Computed values

InMnMoC [P3̄m1], substitutional Fe impurity at the Mn site (Fe_Mn), substitution level 1/8 by PBEsol => average DOS within approximately ±0.4 eV of the Fermi level 0.567 states/eV per atom, spin polarization P close to the Fermi level -32.33 %, total spin moment ms of the cell 16.09 μ_B, largest on-site spin moment 2.077 μ_B
Ga₈AgMg₂ [P4/mmm], neutral Ga on the Mg site (Ga_Mg), periodic cell with 33 atoms by PBEsol => average DOS within approximately ±0.4 eV of the Fermi level 0.379 states/eV per atom
diplatinum silicide [P31m], substitutional Ir impurity at the Pt site (Ir_Pt) (11-fold site), substitution level 1/18 by PBEsol => average DOS within approximately ±0.4 eV of the Fermi level 0.263 states/eV per atom
LaPd2SbP [Cmme] by r²SCAN+SOC => average DOS within approximately ±0.4 eV of the Fermi level 0.361 states/eV per atom
Fe9Se4S4 [I4/mmm] by PBEsol (remark: doubtful) => average DOS within approximately ±0.4 eV of the Fermi level 1.041 states/eV per atom, spin polarization P close to the Fermi level -55.78 %, largest on-site spin moment 1.189 μ_B
Fe2ZnAl [P4/mmm], Ga substituting for Al, 1 in 8 by v2-sregTM => average DOS within approximately ±0.4 eV of the Fermi level 0.602 states/eV per atom, spin polarization P close to the Fermi level -49.03 %, total spin moment ms of the cell 33.29 μ_B, largest on-site spin moment 2.172 μ_B
ordered Ba₀.₅Sr₀.₅Al₂ [F4̄3m], substitutional K impurity at the Sr site (K_Sr), substitution level 1/4 by r²SCAN+SOC => average DOS within approximately ±0.4 eV of the Fermi level 0.486 states/eV per atom
V4Al5Ga [P-1] by r2SCAN => average DOS within approximately ±0.4 eV of the Fermi level 0.418 states/eV per atom, enthalpy of mixing ΔH_mix from the C2/m end members V₂Al₃ and V₂Ga₃ -3.540 meV/atom